Simulation summary

## isolated neutral Co–Tc atom pair, lowest electronic state found, relative to the separate atoms
scalar-relativistic LDA results
remark: not checked against measurements
potential energy of interaction with the atoms 2 Å apart: -4.302 eV

## single Y atom on S-deficient freestanding monolayer 1H-NbS2, one S atom removed from the top surface
RPBE on rev-vdW-DF2 geometries results
remark: the same calculation in r2SCAN+rVV10 missed its lab check
saddle-point energy for passing through, measured from the free-atom limit: -2.86 eV
transition-state energy of through-layer migration, adatom on the pristine layer as reference: 3.54 eV

## amorphous Ta2O5 film surface with an areal OH density of 4.7/nm², reaction O-H* + MoO2Cl2 → O-MoO2Cl* + HCl at a full inhibitor layer of butanethiol (bound by BuSH + OH* → C4H9S* + H2O; 3.1 per nm²), 1.27 nm² cell
r2SCAN+rVV10 results
remark: not checked against measurements; one patch of a glass that a learned potential made; the slab has a lower form
transition-state energy relative to the separated reactants: -0.02 eV
transition-state energy relative to the adsorbed state: 0.97 eV
ΔE‡ shift of the TS level by the inhibitor (inhibited − uninhibited, best site on each): 1.23 eV
final-state energy with products adsorbed, relative to reactants at infinite separation: -0.42 eV
energy of the separated products relative to the separated reactants: -0.05 eV

## Ga-doped stepped Ir(211) (one dopant atom on the Ir site 4.6 Å below the surface)
BEEF-vdW on rescaled rev-vdW-DF2 geometries results
remark: the same calculation in rev-vdW-DF2 missed its lab check on pure metals
substitutional impurity formation energy (μ_Ga set by gaseous GaH3 minus 3/2 H2, μ_Ir by bulk solid Ir): -1.55 eV

## B4 zinc oxide, substitutional Cr impurity at the Zn site, charge +2, spin 1, about C3v symmetry, nucleus: Zn with 4 O at 1.93 to 2.13 Å, 3.27 Å from the atom with the most spin, mean of 3 alike
PBEsol on HSE06 geometries results
remark: the isotropic part lacks core polarization
⁶⁷Zn Fermi contact parameter a: 3.49 MHz
⁶⁷Zn anisotropic hyperfine constant b (A∥ = a + 2b): 0.32 MHz

## a 3-atom Mo cluster on Si(100)-(2×1), with one H on each dimer atom, lowest form found, including any reaction with the surface
r2SCAN+rVV10 results
remark: this method missed its lab check; an atom lies within the surface; includes the cost of raising sunken adatoms to the surface; it reacts with the surface, and a lower structure may well be missing
energy per atom to break the cluster up completely into isolated adatoms on the surface: 1.12 eV

## α-quartz SiO2(10-10) with 7.6 vicinal silanols per nm², etch step (*O)3SiF + HF(g) + H2O(g) → (*O)2SiF2 + *OH + H2O(g) (HF breaking the Si-O back bond, with H2O as the proton's relay), 1.31 nm² cell
r2SCAN+rVV10 results
remark: the reference surface relaxed to a lower form
lower bound on the magnitude of the transition-state imaginary frequency: 157 1/cm

## gaseous SiMe3(SH), name: trimethyl(sulfanyl)silane
ωB97M-V without VV10//ωB97X-D3(BJ) results
remark: not checked against measurements
mean static electronic polarisability: 12.9 Å^3

## amorphous indium gallium zinc oxide with an atomic ratio of In:Ga:Zn = 1:1:4, Zn atom (bonded to 5 O; 2.67 Å from the defect) at an O vacancy holding two H (charge +2; as one H on metal and a hydroxyl; the missing O was bonded to 2 Ga and 1 Zn; nearest metals Ga at 1.8 Å, Zn at 1.9 Å, Ga at 2.0 Å, Ga at 3.2 Å and Ga at 3.4 Å)
r2SCAN meta-GGA results
remark: such values missed their lab check; a learned potential made the glass
⁶⁷Zn quadrupole coupling constant (C_Q): 8.9 MHz
electric field gradient asymmetry parameter: 0.69

## Cu monomer on Au(111)
transition-state theory on RPBE with r2SCAN+rVV10's prefactor results
remark: the same calculation in r2SCAN+rVV10 missed its lab check on barriers
surface-diffusion hop rate per path, lowest-barrier direction, 25 °C: 5e+10 s⁻¹
surface-diffusion hop rate per path, lowest-barrier direction, 100 °C: 1.1e+11 s⁻¹

## NH3 adsorbed on Co/Si-terminated CoSi2(110), 1.21 nm² cell
r2SCAN+rVV10//rev-vdW-DF2 results
remark: not checked against measurements
average chemisorption or physisorption energy per adsorbate at 0.8 per nm², negative if bound: -1.14 eV
average chemisorption or physisorption energy per adsorbate at 3.3 per nm², negative if bound: -0.95 eV
average chemisorption or physisorption energy per adsorbate at 4.9 per nm², negative if bound: -0.78 eV

## gaseous AuCl2, name: gold dichloride
ωB97M-V//ωB97X-D3(BJ) results
Cl 3p weight in the hole orbital created by vertical ionization: 77 %
Au 5d weight in the hole orbital created by vertical ionization: 22 %
root-mean-square radius of the orbital emptied on vertical ionisation: 2.2 Å

## aqueous cleavage of the Si-H bond of Si(OSiH3)(SiH3)(OH)-H (a cluster model of silicon with oxygen) by HF2⁻, 3 further explicit waters, etchant at 1 mol/L, associative path
ωB97M-V/C-PCM//B3LYP-D4 results
remark: this method missed its lab check
relative Gibbs energy of the pre-reactive complex (25 °C, separated reactants as zero): 23.7 kJ mol⁻¹
free energy of the Si–F bond-forming transition state TS1 relative to the isolated reactants at 25 °C: 40.6 kJ mol⁻¹
ΔG(separated reactants → intermediate adduct) at 25 °C: 30.2 kJ mol⁻¹
free energy of the Si–H cleavage/H-transfer transition state TS2 at 25 °C relative to the reactants at infinite separation: 44.9 kJ mol⁻¹
free energy of the product complex with respect to the isolated reactants at 25 °C: -80.3 kJ mol⁻¹

## gas-phase reaction Hf(allyl)(NMe2)3 → Hf(NMe2)3 + allyl
a collision-limit estimate on PBE0-D3(BJ) results
remark: not checked against measurements
log10(k∞,max/s⁻¹) at 200 °C: -10.7
log10(k∞,max/s⁻¹) at 300 °C: -5.5
log10(k∞,max/s⁻¹) at 400 °C: -1.8

## polar orthorhombic (Pca21) HfO2 with Al on 6.25% of the cation sites and V on 6.25% of the cation sites, stress-free, one quasi-random Hf28Al2V2O64 cell
DFT (PBEsol) results
remark: not checked against measurements
lattice parameter a: 5.285 Å
cell length b: 4.964 Å
c lattice parameter: 5.026 Å

## gas-phase reaction of Co(CO)2(NO) with SiH2Cl2 giving the oxidative-addition product CoH(SiHCl2)(CO)2(NO)
ωB97X-D3(BJ) results
remark: spin-contaminated
Co partial charge in the first reactant (Hirshfeld scheme): 0.10 e